Calculated properties

Calculations on Ca3Au8Al3 [C2/m, no. 12] with r²SCAN yield an intensity reflection coefficient at 450 nm of 62 %, an intensity reflection coefficient at 550 nm of 67 %, an intensity reflection coefficient at 633 nm of 70 % and an intensity reflection coefficient at 650 nm of 70 %. With r²SCAN, we obtain for DyNi10Si2 [P4/nmm, no. 129] a Re εr at 633 nm wavelength of -5.4 and an imaginary part of the dielectric constant at a wavelength of 633 nm of 23. Calculations on ordered BaGa1.5Al2.5 [P-4m2, no. 115] with r²SCAN yield an elastic modulus c11 of 97.7 GPa, an elastic modulus c12 of 29.6 GPa, an elastic modulus c13 of 33.0 GPa, an elastic modulus c33 of 108 GPa, an elastic modulus c44 of 41.2 GPa and an elastic modulus c66 of 40.7 GPa. With r²SCAN, we obtain for Ba4Ga3Si20 [Pm-3n, no. 223] an elastic modulus c11 of 145 GPa, an elastic modulus c12 of 46.9 GPa and an elastic modulus c44 of 61.0 GPa. Calculations on Sc2InTe4 [Cmcm, no. 63] with r²SCAN+rVV10 yield a Bader volume averaged over Sc sites of 11.8 Å^3, a Bader volume averaged over In sites of 23.4 Å^3 and a Bader volume averaged over Te sites of 39.5 Å^3. With r²SCAN+rVV10, we obtain for CsTl(SH)2 [I4/m] a main component Vzz of the EFG tensor at H of 2.05 ×10²¹ V/m², a hydrogen electric field gradient (EFG) asymmetry parameter of 0.01, an absolute value of the nuclear quadrupole coupling constant of hydrogen of 0.142 MHz, a highest-frequency H NQR line of 0.107 MHz, a main component Vzz of the EFG tensor at S of 16.3 ×10²¹ V/m² and a sulfur electric field gradient (EFG) asymmetry parameter of 0.02. Calculations on YMg14Si [Amm2] with r²SCAN yield an Y 4d electron count per atom (filled states) of 3.0, an Y 4d-band center vs. EF (occupied states) of -1.57 eV, a Si 3p electron count per atom (filled states) of 3.8 and a Si 3p-band center vs. EF (occupied states) of -2.64 eV. With r²SCAN, we obtain for Sc6Ge2Se3S [C2/m] an ωp of 3.66 eV, a root-mean-square Fermi velocity of 5.74 ×10⁵ m/s, a figure of merit ρ0λ of 22.1 ×10⁻¹⁶ Ω m², a plasma frequency along the direction where it is lowest of 3.22 eV, a largest intraband plasma frequency of 3.91 eV and a resistivity–mean free path product along the best axis of 19.4 ×10⁻¹⁶ Ω m².